Simulation summary

Crystal  Space group  Functional  Result
Mg3TiTa3N8  R-3m  DFT-r2SCAN  plasma frequency 3.15 eV; rms Fermi velocity 4.91 ×10⁵ m/s; resistivity times mean free path 24.8 ×10⁻¹⁶ Ω m²; lowest plasma frequency 2.60 eV; highest plasma frequency 3.40 eV; resistivity times mean free path along best axis 22.4 ×10⁻¹⁶ Ω m²
Y2FeCuC  P4/mmm  DFT-r2SCAN  plasma frequency 2.76 eV; rms Fermi velocity 3.67 ×10⁵ m/s; resistivity times mean free path 25.3 ×10⁻¹⁶ Ω m²; lowest plasma frequency 2.71 eV; highest plasma frequency 2.85 eV; resistivity times mean free path along best axis 24.4 ×10⁻¹⁶ Ω m²
Tl2CdMoF6  Fm-3m  r²SCAN+U  plasma frequency 2.40 eV; rms Fermi velocity 5.03 ×10⁵ m/s; resistivity times mean free path 43.7 ×10⁻¹⁶ Ω m²; spin polarisation of current 6 %
HfZr3C2Te2  P3m1  DFT-r2SCAN  plasma frequency 3.32 eV; rms Fermi velocity 6.27 ×10⁵ m/s; resistivity times mean free path 28.8 ×10⁻¹⁶ Ω m²; lowest plasma frequency 2.91 eV; highest plasma frequency 3.51 eV; resistivity times mean free path along best axis 25.3 ×10⁻¹⁶ Ω m²
Pu2BrCl4  R-3m  r²SCAN+U  plasma frequency 0.44 eV; rms Fermi velocity 0.40 ×10⁵ m/s; resistivity times mean free path 107 ×10⁻¹⁶ Ω m²; lowest plasma frequency 0.33 eV; highest plasma frequency 0.61 eV; resistivity times mean free path along best axis 56.9 ×10⁻¹⁶ Ω m²
CePtAl2  Cmcm  DFT-r2SCAN  plasma frequency 2.84 eV; rms Fermi velocity 3.43 ×10⁵ m/s; resistivity times mean free path 23.5 ×10⁻¹⁶ Ω m²; lowest plasma frequency 2.48 eV; highest plasma frequency 3.26 eV; resistivity times mean free path along best axis 18.7 ×10⁻¹⁶ Ω m²
Mn2Pd6B  P4/mmm  DFT-r2SCAN  plasma frequency 3.94 eV; rms Fermi velocity 6.51 ×10⁵ m/s; resistivity times mean free path 22.4 ×10⁻¹⁶ Ω m²; lowest plasma frequency 3.65 eV; highest plasma frequency 4.45 eV; resistivity times mean free path along best axis 17.7 ×10⁻¹⁶ Ω m²
La3Ga3Al8  Immm  DFT-r2SCAN  plasma frequency 3.99 eV; rms Fermi velocity 6.68 ×10⁵ m/s; resistivity times mean free path 22.2 ×10⁻¹⁶ Ω m²; lowest plasma frequency 3.59 eV; highest plasma frequency 4.24 eV; resistivity times mean free path along best axis 20.2 ×10⁻¹⁶ Ω m²
Nb2FeRh9  P4/mmm  DFT-r2SCAN  plasma frequency 5.06 eV; rms Fermi velocity 4.80 ×10⁵ m/s; resistivity times mean free path 9.84 ×10⁻¹⁶ Ω m²; lowest plasma frequency 4.32 eV; highest plasma frequency 5.39 eV; resistivity times mean free path along best axis 8.68 ×10⁻¹⁶ Ω m²
Rh3Si2  P-3m1  DFT-r2SCAN  plasma frequency 5.42 eV; rms Fermi velocity 8.25 ×10⁵ m/s; resistivity times mean free path 14.4 ×10⁻¹⁶ Ω m²; lowest plasma frequency 4.71 eV; highest plasma frequency 5.75 eV; resistivity times mean free path along best axis 13.0 ×10⁻¹⁶ Ω m²
Y2Al3Sn4  Cmce  DFT-r2SCAN  plasma frequency 3.72 eV; rms Fermi velocity 6.54 ×10⁵ m/s; resistivity times mean free path 25.5 ×10⁻¹⁶ Ω m²; lowest plasma frequency 1.58 eV; highest plasma frequency 4.75 eV; resistivity times mean free path along best axis 17.7 ×10⁻¹⁶ Ω m²
ordered Ba0.5Sr0.5Cu  P-6m2  r²SCAN+rVV10  plasma frequency 2.96 eV; rms Fermi velocity 4.45 ×10⁵ m/s; resistivity times mean free path 28.0 ×10⁻¹⁶ Ω m²; lowest plasma frequency 2.90 eV; highest plasma frequency 3.06 eV; resistivity times mean free path along best axis 25.8 ×10⁻¹⁶ Ω m²
La3AgAu2  P4/mmm  DFT-r2SCAN  plasma frequency 4.91 eV; rms Fermi velocity 5.88 ×10⁵ m/s; resistivity times mean free path 12.7 ×10⁻¹⁶ Ω m²; lowest plasma frequency 4.53 eV; highest plasma frequency 5.08 eV; resistivity times mean free path along best axis 12.0 ×10⁻¹⁶ Ω m²
Ta2CoAs  P21/m  DFT-r2SCAN  plasma frequency 3.13 eV; rms Fermi velocity 3.56 ×10⁵ m/s; resistivity times mean free path 18.9 ×10⁻¹⁶ Ω m²; lowest plasma frequency 2.48 eV; highest plasma frequency 4.00 eV; resistivity times mean free path along best axis 12.0 ×10⁻¹⁶ Ω m²
Ba2CuGe2Si  Fmmm  DFT-r2SCAN  plasma frequency 1.10 eV; rms Fermi velocity 2.84 ×10⁵ m/s; resistivity times mean free path 121 ×10⁻¹⁶ Ω m²; lowest plasma frequency 0.98 eV; highest plasma frequency 1.26 eV; resistivity times mean free path along best axis 100 ×10⁻¹⁶ Ω m²
Ta2NbZn  P21/m  DFT-r2SCAN  plasma frequency 4.17 eV; rms Fermi velocity 3.64 ×10⁵ m/s; resistivity times mean free path 11.3 ×10⁻¹⁶ Ω m²; lowest plasma frequency 3.58 eV; highest plasma frequency 4.71 eV; resistivity times mean free path along best axis 8.72 ×10⁻¹⁶ Ω m²